Calculated properties

Crystal, Symmetry, Theory, Remark, Result
Hf2Sn3S4Se6, P3m1, BEEF-vdW, -, energy of formation -0.8 eV per atom
CrPd₄, I4/m, AM05, not the ground state, net moment 0.7 μB per atom